DFT results

crystal, case, theory, remark, result
reaction W((CH3)3CN)2(N(CH3)2)2* + O* → W((CH3)3CN)2(CH3NCH2)(N(CH3)2)* + OH* on W(110), -, RPBE//rev-vdW-DF2, -, activation barrier from reactants adsorbed at infinite separation 2.00 eV
a-Al2O3 with a surface OH coverage of 7.2 per nm², "reaction [C4H12NSi]* + Mo(CO)6 → [C4H12NSi]Mo(CO)5* + CO at a full inhibitor layer of bis(dimethylamino)dimethylsilane (bound by SiMe2(NMe2)2 + H* → SiC4H12N* + C2H7N; 1.8 per nm²), less one molecule per cell,, 1.11 nm² cell", r2SCAN+rVV10, one patch of a glass that a learned potential made; the slab has a lower form, Bader charge of the reacting N atom at the transition state -1.43 e; Bader charge of the reacting Mo atom at the transition state 1.46 e; Bader charge of the reacting C atom at the transition state 1.11 e